Computed values

compound; case; theory; remark; core-level C 1s binding-energy shift (relative to C bonded to 3 H and N in gaseous W(NtBu)2(NMe2)2, after adding the adsorbate-free surface's work function) [eV]; initial-state part of the C 1s shift (relative to C bonded to 3 H and N in gaseous W(NtBu)2(NMe2)2, after adding the adsorbate-free surface's work function) [eV]; final-state (screening) part of the C 1s shift (relative to C bonded to 3 H and N in gaseous W(NtBu)2(NMe2)2, after adding the adsorbate-free surface's work function) [eV]
bare Cu(111); "C atom (bonded to 3 H and N; one of 4 alike) of intact adsorbed W(NtBu)2(NMe2)2, coverage 0.67 per nm²"; r2SCAN ΔSCF on r2SCAN+rVV10 geometries; not checked against measurements; -0.53; 1.61; -2.14